Simulation summary

C2/c LaNbO4(22-1) on R-3m RbLuS2(0001); r2SCAN+rVV10; ideal work of separation 0.226 J m-2; shortest film–substrate distance 2.91 angstrom; dipole potential step across the interface 1.29 eV